First-principles data

formula & space group & case & theory & remark & result \\
\hline
Co3Mo2Si4 & No. 44 & (100) surface plane, 7.7 Å film & DFT (r2SCAN) & - & DOS near E_F (about ±0.2 eV) 0.383 states/eV per atom \\
AsNiZn & No. 129 & - & OFR2 & - & DOS near E_F (about ±0.2 eV) 0.447 states/eV per atom \\
Fe3As & P63/mmc & (10-10) surface, 8.7 Å film & HSE03 & - & DOS near E_F (about ±0.2 eV) 0.311 states/eV per atom; spin polarization near the Fermi level -24.73 %; highest spin moment of any atom 3.073 Bohr magnetons \\
AlPd2ScSr & No. 119 & (100) surface plane, 4.3 Å film & DFT (r2SCAN) & - & DOS near E_F (about ±0.2 eV) 0.843 states/eV per atom \\
Ag2Al4La3 & - & (001) surface slab, about 8 Å thick (on the ordered crystal's own axes), with In for the outermost Al & DFT (PBEsol) & - & DOS near E_F (about ±0.2 eV) 0.574 states/eV per atom \\
VIrGa & P-62m & (10-10) surface, 6.2 Å film & r2SCAN+rVV10 & doubtful: the cells may be in different spin or electronic states, so their differences needn't come from the stated change & DOS near E_F (about ±0.2 eV) 0.630 states/eV per atom \\
CoRu2 & No. 187 & (11-20) surface plane, 5.3 Å film & BLYP & - & DOS near E_F (about ±0.2 eV) 1.589 states/eV per atom; spin polarization near the Fermi level -9.69 %; highest spin moment of any atom 1.671 Bohr magnetons \\
MoNb & No. 129 & - & HSEsol & - & DOS near E_F (about ±0.2 eV) 0.522 states/eV per atom \\
AgTi4Zn & No. 123 & (110) surface plane, 8.3 Å film & DFT (r2SCAN) & - & DOS near E_F (about ±0.2 eV) 1.415 states/eV per atom \\
Ni3P & No. 63 & - & OFR2 & - & DOS near E_F (about ±0.2 eV) 0.437 states/eV per atom \\
CaIn4MgNi2 & No. 38 & (010) surface plane, 8.4 Å film & r2SCAN+rVV10 & - & DOS near E_F (about ±0.2 eV) 0.552 states/eV per atom \\
Ni5PdPt4 & No. 123 & (101) surface plane, 10.6 Å film & vdW-DF2 & - & DOS near E_F (about ±0.2 eV) 1.472 states/eV per atom; spin polarization near the Fermi level -46.47 %; highest spin moment of any atom 0.791 Bohr magnetons \\
Rh2Ni3 & R-3m & - & hybrid DFT (HSE06) & - & DOS near E_F (about ±0.2 eV) 0.494 states/eV per atom; spin polarization near the Fermi level -43.80 %; highest spin moment of any atom 1.216 Bohr magnetons \\
Al2C2Nb3Zr & No. 156 & (11-20) surface plane, 4.7 Å film & r2SCAN+rVV10 & - & DOS near E_F (about ±0.2 eV) 0.646 states/eV per atom \\
AgGeNiSr & No. 129 & (100) surface plane, 7.9 Å film & DFT (r2SCAN) & - & DOS near E_F (about ±0.2 eV) 0.458 states/eV per atom \\
La2PdRh2 & No. 127 & - & DFT (PBEsol) & - & DOS near E_F (about ±0.2 eV) 0.466 states/eV per atom \\
Cu5GePd6 & No. 65 & (010) surface plane, 6.3 Å film & r2SCAN+D3(BJ)-ATM & doubtful & DOS near E_F (about ±0.2 eV) 0.371 states/eV per atom \\
CoPdSi4 & No. 166 & - & DFT (r2SCAN) & - & DOS near E_F (about ±0.2 eV) 0.172 states/eV per atom \\
TiIr2RhAl4 & R-3m & (11-20) surface, 6.4 Å film & hybrid DFT (HSE06) & not the ground state & DOS near E_F (about ±0.2 eV) 0.275 states/eV per atom; spin polarization near the Fermi level 18.93 %; highest spin moment of any atom 1.101 Bohr magnetons \\
Au2Mg4Pd & - & (0001) surface slab, about 15 Å thick (on the ordered crystal's own axes), with Cd for the outermost Mg & DFT (r2SCAN) & - & DOS near E_F (about ±0.2 eV) 0.302 states/eV per atom \\
Mn3Ni2 & P4/mmm & (001) surface, 7.6 Å film & DFT (PBEsol) & doubtful & DOS near E_F (about ±0.2 eV) 1.087 states/eV per atom; spin polarization near the Fermi level 21.70 %; highest spin moment of any atom 2.683 Bohr magnetons \\
MnFe2Ni & I4/mmm & - & DFT (PBEsol) & doubtful & DOS near E_F (about ±0.2 eV) 0.948 states/eV per atom; average Fermi velocity 2.644 10⁵ m/s; spin polarization near the Fermi level -27.14 %; Hill-averaged shear modulus G_H 125.6 GPa; Young's modulus (Voigt–Reuss–Hill average) 310.5 GPa; elastic constant C11 307.9 GPa \\
Co3Ni2Pt4 & No. 12 & (001) surface plane, 15.0 Å film & DFT (r2SCAN) & - & DOS near E_F (about ±0.2 eV) 0.811 states/eV per atom; spin polarization near the Fermi level -63.53 %; highest spin moment of any atom 2.321 Bohr magnetons \\
CrB-type YGe & Cmcm & (100) surface, 8.5 Å film & r2SCAN+rVV10 & - & DOS near E_F (about ±0.2 eV) 0.779 states/eV per atom \\